Simulation summary

At the HSE06+SOC level, an InAs/Zn0.5Cd0.5Se0.6875Te0.3125 heterostructure on InAs(110) shows a hole barrier from the first layer into the second of 0.517 eV, a calculated first layer's gap of 0.300 eV and a calculated second layer's gap of 1.35 eV.
According to r²SCAN+rVV10, Cmc21 Ge2ON2(110) on P63/mmc WS2(0001) has a work of separation of 0.323 J/m², a shortest distance across of 2.73 Å and an interface dipole of 0.629 eV.